Computed values

## tetragonal Ca4SSe2Te (space group No. 115)
PET-OMAD-S (machine-learned potential) results
remark: doubtful: the cell is unstable against strain in DFT
second-order elastic constant C11: 30.86 GPa
second-order elastic constant C12: 83.78 GPa
second-order elastic constant C13: 23.48 GPa
second-order elastic constant C33: 19.38 GPa
second-order elastic constant C44: 0.21 GPa

## tetragonal W2RuAl (space group No. 139)
GGA-PBEsol results
remark: doubtful: the cell is unstable against strain in DFT
second-order elastic constant C11: 228.2 GPa
second-order elastic constant C12: 396.9 GPa
second-order elastic constant C13: 178.7 GPa
second-order elastic constant C33: 387.0 GPa
second-order elastic constant C44: 116.3 GPa

## rhombohedral NaIrF6 (space group No. 166)
GGA-PBEsol results
remark: doubtful: the cell is unstable against strain in DFT
second-order elastic constant C11: 0.34 GPa
second-order elastic constant C12: 46.85 GPa
second-order elastic constant C13: 15.98 GPa
second-order elastic constant C33: 35.64 GPa
second-order elastic constant C44: 0.72 GPa

## rutile HfO2 (space group P42/mnm)
PET-OMAD-S (machine-learned potential) results
second-order elastic constant C11: 184.0 GPa
second-order elastic constant C12: 264.1 GPa
second-order elastic constant C13: 147.6 GPa
second-order elastic constant C33: 462.8 GPa
second-order elastic constant C44: 99.81 GPa
ω_max(Γ) of the simulation cell: 772.3 cm⁻¹